Simulation summary

1. amorphous phase of In-Ga-Zn-O with 3:1:2 cation stoichiometry, O atom (bonded to 3 In and 1 Zn; 3.84 Å from the defect) at an O vacancy with one H 3.6 Å away (charge -1; as H on metal; the missing O was bonded to 3 In and 1 Ga; the metals nearest to the vacant site are Zn at 1.5 Å, Ga at 1.6 Å, In at 2.5 Å, Zn at 2.8 Å and Zn at 3.5 Å): r2SCAN meta-GGA (remark: not checked against measurements; a learned potential made the glass; it may ionize in a larger cell; metals trap two of the electrons, and in HSE06 such forms are almost never as stable as charge +1; without the cell's charged background, about 0.2 eV higher per unit of positive charge; with the core hole its sign may differ) initial-state O 1s core-level shift (CLS) from the mean O binding energy in the defect-free film -0.41 eV, initial-state contribution to the O 1s binding energy shift, referenced to the same atom with no defect present -0.12 eV